First-principles data

MgB₂SeS₃ (Cm), (100) biaxial strain, ε = +1.5% | hybrid DFT (HSE06) | calculated band gap E_g: 2.8 eV
ScGa₂AlN₄ (Pmm2), under uniaxial strain of +3% in the [100] direction, other dimensions fixed | hybrid DFT (HSE06) | calculated band gap E_g: 3.6 eV
SiO₂ (C222₁), at p = 6 GPa | DD-r²SCANH | calculated band gap E_g: 10.5 eV [experiment: SiO2 (phase not stated) at ambient pressure: band gap = 9.0 eV (indirect)]
SrCaCdAsP (Cmc2₁) | hybrid DFT (HSE06) | calculated band gap E_g: 1.6 eV
MgAuZn₂ (I4/mmm), lattice parameters set to MgPdZn₂ values | hybrid DFT (HSE06) | calculated band gap E_g: 0.0 eV
CaAg₂GeS₄ (I222) | DFT (LDA) (remark: doubtful: the gap is so narrow that the bands may be crossed or inverted) | calculated band gap E_g: 0.1 eV
TiMo₃N₄ (P3̄m1) | HSE12s | calculated band gap E_g: 0.0 eV
KYTe₂ (P3̄m1) | hybrid DFT (HSE06) | calculated band gap E_g: 2.1 eV